Calculated properties

When Fe₂AlSi(110) (space group P4/mmm) (t_film = 15.7 Å) is calculated with r2SCAN, the E_surf is 1.9 J m-2.
When neutral antisite In on the Ga sublattice (In(Ga)) (site 4 of 5) in InGa₅Al₂P₈ (space group Pm) (32-atom cell, chemical potentials of the pure elements) is calculated with SOGGA11 (remark: doubtful: it includes the strain energy of another functional's geometry), the E_form is 0.6 eV.
We ran BLYP on G-phase Ti₆Ni₇Al₁₆ and found that its DOS near E_F (about ±0.4 eV) is 0.422 states/eV per atom.
When Sn on the As site (Sn(As)) in La₂PdZnAs₂O₂ (space group P4̄m2) (sublattice concentration 1/8) is calculated with rVV10+U, the DOS near E_F (about ±0.4 eV) is 0.340 states/eV per atom.